r2SCAN+rVV10 gives Nd2InNbO7 (Imma) a mass per unit volume of 6.76 g/cc and an energy relative to competing phases of 21 meV atom⁻¹.
r2SCAN meta-GGA gives the (001) Ho2Al2Ge3 surface (C2/m) a surface energy of 0.9 J/m².
r2SCANh predicts that BaMg3TiN4 (Cm) has a calculated E_gap of 3.3 eV.
phonons alone in r2SCAN, at 300 K gives YMgCd (P-62m) an electron MFP at 300 K of 4.92 nm and a ρph(300 K) from r2SCAN with any SOC correction of 45.82 micro-ohm cm.
HSE06 hybrid DFT predicts that Cs2Bi2O5 (Imma) has a calculated E_gap of 0.0 eV.
G0W0@r2SCAN gives Ba3Lu4O9 (R3) a calculated lowest direct QP bandgap (G0W0, before subtracting the exciton binding energy) of 5.54 eV.
r2SCAN meta-GGA gives Rb2AgNbSe4 (Fddd) a formation energy from the elements of -1.1 eV/atom.
r2SCAN, from the Fermi surface predicts that NbW2C2 (R-3m) has a directionally averaged Drude plasma energy of 5.89 eV.